Simulation summary

formula, space group, case, method, remark, sum of Ge atomic spin populations [electrons], sum of H atomic spin populations [electrons], sum of O atomic spin populations [electrons], sum of Y atomic spin populations [electrons]
alpha-quartz GeO2, P3121, "H(i)–Y(Ge), q = +1, S = 1/2, approximately C1 symmetry", hybrid DFT (HSE06), "a lower, rearranged state exists", -0.01, 0.00, 1.01, 0.00